Calculated properties

Pd(111)/Al2O3(11−20) (corundum structure) interface by r2SCAN+rVV10 -> vertical distance across the interface 1.83 Å
Mo(110)/HfO2(−111) (baddeleyite structure) interface by r2SCAN+rVV10 -> vertical distance across the interface 1.54 Å
Ir(111)/NaTaO3(001) (orthorhombic perovskite type) interface by r2SCAN+rVV10 -> vertical distance across the interface 1.98 Å
Au(111) on MgCO3(10−14) (calcite structure) by r2SCAN+rVV10 -> vertical distance across the interface 2.67 Å